compound; symmetry; case; functional; net magnetization [μB/atom]
NiTaO4; I41md; -; r²SCAN+rVV10; 0.2
CmCdO2; P4/mmm; -; HSEsol; 1.8
(11-20) Co3Pt3Ni surface; R3m; 6.6-Å-thick slab; r2SCAN; 1.2
Co2FeIn; Immm; -; HSE06; 1.7
(010) Cu3O2F2 surface; P21/c; 12.0-Å-thick slab; r²SCAN+D3(BJ)-ATM; 0.4
(11-20) KGdTe2 surface; R-3m; 8.9-Å-thick slab; PBEsol; 1.8
FePt2Ni8; -; (100) surface slab, thickness: approx. 12 Å, indexing: ordered cell; HSE06; 1.0
Ti3MoAlCo; Amm2; -; optPBE-vdW; 0.1